Computed values

In6N8SiZn in P-42m / HSE / calculated band gap 0.95 eV
Sn3GeSi in R3m / GFN1-xTB (tight binding) / elastic constant C44 19.66 GPa / Poisson's ratio (Hill average) 0.368 / Vickers hardness (empirical estimate) 2.798 GPa / longitudinal speed of sound in a polycrystal 4.117 km/s / transverse speed of sound in a polycrystal 1.884 km/s / elastic Debye temperature 205.6 K
delta-NbNi3, (010) in-plane biaxial strain of +1.6% / PET-OMat-S (machine-learned potential) (remark: without LO-TO splitting) / top optical phonon 255 cm-1
CdHgSe3TeZn2 in Cm / GGA-PBEsol / energy of formation -0.45 eV/atom
RhAg in P-3m1 / r²SCAN / resistivity times mean free path, ρλ (in the basal plane) 7.300 10⁻¹⁶ Ω m² / resistivity times mean free path, ρλ (along c) 12.40 10⁻¹⁶ Ω m²
Li2Lu2STe3 in C2 / r²SCAN / density 4.962 g/cm³ / mean distance to the nearest neighbour 2.637 Å / lattice constant a 14.22 Å / lattice constant b 6.380 Å / lattice constant c 6.413 Å / β of the conventional cell 116.4 °
Ag2CuS4Sb in I-42m / HSE / lowest optical phonon at the zone centre (negative if imaginary) 44.09 cm⁻¹
Hg4S3Se in Pmn2_1 / r²SCAN / shear modulus (Hill average) 13.99 GPa / Young's modulus (Hill average) 38.73 GPa / Poisson's ratio (Hill average) 0.384 / longitudinal speed of sound in a polycrystal 3.142 km/s / transverse speed of sound in a polycrystal 1.362 km/s / elastic Debye temperature 152.8 K